{"compound": "BiGaGe2Te5", "space_group": "R3m", "method": "rVV10", "C33 [GPa]": 35.83, "C44 [GPa]": 3.88, "Poisson's ratio (Hill)": 0.406}
{"compound": "Nb4Ti4Zn", "space_group": "I4/mmm", "method": "PBEsol", "C33 [GPa]": 200.3, "C44 [GPa]": 52.51, "Poisson's ratio (Hill)": 0.345, "aggregate compressional wave velocity VP [km/s]": 5.473, "speed of sound (shear waves, polycrystal) [km/s]": 2.659, "θD from the mean sound velocity [K]": 349.7}
{"compound": "Al8Ca3La", "space_group": "R3m", "method": "HSE06", "C33 [GPa]": 116.9, "C44 [GPa]": 44.21, "Poisson's ratio (Hill)": 0.221}
{"compound": "Cu2Ga2ScY", "space_group": "P-3m1", "method": "PBEsol", "C33 [GPa]": 144.2, "C44 [GPa]": 52.80, "Poisson's ratio (Hill)": 0.240, "aggregate compressional wave velocity VP [km/s]": 5.297, "speed of sound (shear waves, polycrystal) [km/s]": 3.096, "θD from the mean sound velocity [K]": 395.0}
{"compound": "HfPtPd2", "space_group": "P4/mmm", "method": "PBEsol", "C33 [GPa]": 324.1, "C44 [GPa]": 121.4, "Poisson's ratio (Hill)": 0.298}
{"compound": "CaGa3Rh", "space_group": "I4mm", "method": "PBEsol", "C33 [GPa]": 131.8, "C44 [GPa]": 26.59, "Poisson's ratio (Hill)": 0.360, "aggregate compressional wave velocity VP [km/s]": 4.212, "speed of sound (shear waves, polycrystal) [km/s]": 1.972, "θD from the mean sound velocity [K]": 248.7}
{"compound": "Ge7Ta10", "space_group": "P-31m", "method": "PBEsol", "C33 [GPa]": 350.0, "C44 [GPa]": 83.46, "Poisson's ratio (Hill)": 0.293, "aggregate compressional wave velocity VP [km/s]": 4.928, "speed of sound (shear waves, polycrystal) [km/s]": 2.665, "θD from the mean sound velocity [K]": 349.4}
{"compound": "Ta4W5", "space_group": "I4/mmm", "method": "PBEsol", "C33 [GPa]": 435.4, "C44 [GPa]": 91.73, "Poisson's ratio (Hill)": 0.335, "aggregate compressional wave velocity VP [km/s]": 4.652, "speed of sound (shear waves, polycrystal) [km/s]": 2.320, "θD from the mean sound velocity [K]": 304.9}
{"compound": "Hg2In3Li3S8", "space_group": "P-4", "method": "PBEsol", "C33 [GPa]": 57.96, "C44 [GPa]": 24.58, "highest phonon frequency at q = 0 for the cell used in the calculation [1/cm]": 379.6, "Poisson's ratio (Hill)": 0.339, "aggregate compressional wave velocity VP [km/s]": 3.749, "speed of sound (shear waves, polycrystal) [km/s]": 1.850}
{"compound": "AgAl2CuTe4", "space_group": "I-42m", "method": "SOGGA", "C33 [GPa]": 73.08, "C44 [GPa]": 26.84, "Poisson's ratio (Hill)": 0.341, "aggregate compressional wave velocity VP [km/s]": 3.899, "speed of sound (shear waves, polycrystal) [km/s]": 1.916, "θD from the mean sound velocity [K]": 210.9}
{"compound": "AgAl6NiPt2", "space_group": "P3m1", "method": "PBEsol", "C33 [GPa]": 269.2, "C44 [GPa]": 77.54, "Poisson's ratio (Hill)": 0.272, "aggregate compressional wave velocity VP [km/s]": 5.628, "speed of sound (shear waves, polycrystal) [km/s]": 3.150, "θD from the mean sound velocity [K]": 417.7}
{"compound": "BiRhS2", "space_group": "R-3m", "method": "PBEsol", "C33 [GPa]": 205.3, "C44 [GPa]": 6.18, "Poisson's ratio (Hill)": 0.393}
{"compound": "ZrAgAl", "space_group": "P63/mmc", "method": "PBEsol", "C33 [GPa]": 140.8, "C44 [GPa]": 58.22, "Poisson's ratio (Hill)": 0.285, "aggregate compressional wave velocity VP [km/s]": 5.302, "speed of sound (shear waves, polycrystal) [km/s]": 2.907, "θD from the mean sound velocity [K]": 367.6}
{"compound": "InLaScZn", "space_group": "P42/mmc", "method": "PBEsol", "C33 [GPa]": 65.84, "C44 [GPa]": 28.04, "highest phonon frequency at q = 0 for the cell used in the calculation [1/cm]": 183.1, "Poisson's ratio (Hill)": 0.370, "aggregate compressional wave velocity VP [km/s]": 3.593, "speed of sound (shear waves, polycrystal) [km/s]": 1.633}
{"compound": "Al2La3Mg", "space_group": "P-3m1", "method": "PBEsol", "C33 [GPa]": 107.2, "C44 [GPa]": 23.52, "Poisson's ratio (Hill)": 0.254, "aggregate compressional wave velocity VP [km/s]": 4.061, "speed of sound (shear waves, polycrystal) [km/s]": 2.333, "θD from the mean sound velocity [K]": 256.1}
{"compound": "Sb2Sc6Zn", "space_group": "P-62m", "method": "PBEsol", "C33 [GPa]": 111.1, "C44 [GPa]": 56.62, "Poisson's ratio (Hill)": 0.245}
{"compound": "ordered Cs0.5K0.5MgAs", "space_group": "P4mm", "method": "PBEsol", "C33 [GPa]": 23.62, "C44 [GPa]": 9.59, "Poisson's ratio (Hill)": 0.220, "aggregate compressional wave velocity VP [km/s]": 3.418, "speed of sound (shear waves, polycrystal) [km/s]": 2.047, "θD from the mean sound velocity [K]": 220.2}
{"compound": "AgPtSc", "space_group": "P4/nmm", "method": "PBEsol", "C33 [GPa]": 207.4, "C44 [GPa]": 45.65, "Poisson's ratio (Hill)": 0.380}
{"compound": "Ag3Zr2", "space_group": "P4/nmm", "method": "PBEsol", "C33 [GPa]": 187.4, "C44 [GPa]": 68.31, "Poisson's ratio (Hill)": 0.350}
{"compound": "Al3Mo2V2", "space_group": "R-3m", "method": "PBEsol", "C33 [GPa]": 298.8, "C44 [GPa]": 62.56, "Poisson's ratio (Hill)": 0.351, "aggregate compressional wave velocity VP [km/s]": 6.487, "speed of sound (shear waves, polycrystal) [km/s]": 3.110, "θD from the mean sound velocity [K]": 429.5}
{"compound": "WRu5Al4", "space_group": "P4/mmm", "method": "PBEsol", "C33 [GPa]": 353.6, "C44 [GPa]": 135.6, "Poisson's ratio (Hill)": 0.294, "aggregate compressional wave velocity VP [km/s]": 6.250, "speed of sound (shear waves, polycrystal) [km/s]": 3.374, "θD from the mean sound velocity [K]": 471.2}
{"compound": "Al5CuIr4", "space_group": "P4/mmm", "method": "PBEsol", "C33 [GPa]": 298.6, "C44 [GPa]": 133.6, "Poisson's ratio (Hill)": 0.281, "aggregate compressional wave velocity VP [km/s]": 5.507, "speed of sound (shear waves, polycrystal) [km/s]": 3.038, "θD from the mean sound velocity [K]": 425.9}
{"compound": "CHfN3Zr3", "space_group": "P4mm", "method": "PBEsol", "C33 [GPa]": 579.6, "C44 [GPa]": 143.1, "Poisson's ratio (Hill)": 0.230, "aggregate compressional wave velocity VP [km/s]": 7.509, "speed of sound (shear waves, polycrystal) [km/s]": 4.447, "θD from the mean sound velocity [K]": 641.8}
{"compound": "Mg4PtSn", "space_group": "R-3m", "method": "PBEsol", "C33 [GPa]": 69.48, "C44 [GPa]": 17.92, "Poisson's ratio (Hill)": 0.348}